InGaZnO4 in the amorphous state, Zn atom (with a share of the trapped electrons; neighbours O at 2.00, 2.02 and 2.05 Å; nearest metal Zn at 2.51 Å; 1.75 Å from the defect) at an O vacancy (charge 0; the missing O was bonded to 1 Ga and 3 Zn; nearest metals Zn at 1.7 Å, Zn at 1.8 Å, Ga at 1.8 Å, Zn at 2.6 Å and In at 3.4 Å)
functional: LAK on r²SCAN geometries
remark: such values missed their lab check; a learned potential made the glass
⁶⁷Zn quadrupole coupling C_Q (eQV_zz/h): -13.9 MHz
electric field gradient asymmetry parameter: 0.69